DFT results

## V4GaC3 (P63/mmc)
r2SCAN meta-GGA results
elastic shear modulus: 174 GPa
Young's modulus E: 420 GPa

## BaMgH4 (Cmcm)
r2SCAN meta-GGA results
elastic shear modulus: 31 GPa
Young's modulus E: 73 GPa

## Zr3Co8Cu (R3m), without spin polarization
r2SCAN meta-GGA results
elastic shear modulus: 90.2 GPa
Young's modulus E: 236 GPa

## Hf3MoN4 (Pm-3m)
r2SCAN meta-GGA results
elastic shear modulus: 147 GPa
Young's modulus E: 376 GPa

## Nd5Hf3N8 (R-3m)
r2SCAN meta-GGA results
elastic shear modulus: 127 GPa
Young's modulus E: 312 GPa

## ScMo2O6 (P42/mnm)
r2SCAN meta-GGA results
elastic shear modulus: 94 GPa
Young's modulus E: 249 GPa

## Fe6Ga2Al (C2/m)
r2SCAN meta-GGA results
elastic shear modulus: 57 GPa
Young's modulus E: 153 GPa

## YMgCu4 (F-43m)
r2SCAN meta-GGA results
elastic shear modulus: 49 GPa
Young's modulus E: 127 GPa